Calculated properties

SrBi$_{2}$O$_{6}$ (strontium bismuth oxide) (P$\bar{3}$1m), +1% [11$\bar{2}$0] uniaxial strain by r²SCAN -> threshold energy for strong absorption (10 per micrometer) 2.799 eV, R(589 nm) 16.31 %, n at 589 nm 2.351, k (589 nm) 0.083, n at 193 nm 2.148, k (193 nm) 0.611
Ru$_{3}$Ir$_{2}$Cu$_{2}$ intermetallic (R$\bar{3}$m) by r²SCAN -> average volume per atom 13.3 Å^3/atom
Ti2VMo2 (R-3m), at 4 GPa by LDA -> mean density of states in a window of roughly ±0.2 eV centred on E$_{F}$ 1.266 states/eV per atom
Nb$_{4}$VB$_{6}$ (niobium vanadium boride) (Cmmm) by r²SCAN -> mean density of states in a window of roughly ±0.4 eV centred on E$_{F}$ 0.316 states/eV per atom
TaNi$_{3}$ intermetallic (Pmmn) by r2SCAN+SOC -> mean density of states in a window of roughly ±0.2 eV centred on E$_{F}$ 0.588 states/eV per atom
Co$_{3}$Pd$_{5}$ intermetallic (P4/mmm) by PBEsol+SOC -> mean density of states in a window of roughly ±0.2 eV centred on E$_{F}$ 1.045 states/eV per atom, largest atomic spin magnetic moment 1.963 Bohr magnetons, maximum absolute m$_{orb}$ over all atomic sites 0.102 Bohr magnetons
STe$_{2}$Zn$_{3}$ (P3m1), -0.5% [1$\bar{1}$00] uniaxial strain by r²SCAN -> average volume per atom 25.4 Å^3/atom
B2 VRu (Pm-3m), started as P4/mmm by MS2 -> mean density of states in a window of roughly ±0.2 eV centred on E$_{F}$ 1.560 states/eV per atom, average band velocity magnitude at E$_{F}$ 3.229 10⁵ m/s
NbRe$_{2}$Se$_{2}$Te$_{4}$ (P3m1) by LDA -> net magnetic moment μ 0.00 Bohr magnetons per atom
digallium triselenide (Ga$_{2}$Se$_{3}$) (P6$_{1}$) by HSE06 -> calculated minimum direct band gap 1.955 eV [measured: Ga2Se3 (α, sphalerite, F-43m): smallest direct gap 2.1 eV]
ordered W$_{0.25}$Mo$_{0.75}$ (Fm$\bar{3}$m), at 5 GPa by r²SCAN -> average volume per atom 15.4 Å^3/atom
HgGaSe$_{2}$ (mercury gallium selenide) (I4/mcm), at 6 GPa by HSE06 -> mean density of states in a window of roughly ±0.2 eV centred on E$_{F}$ 0.331 states/eV per atom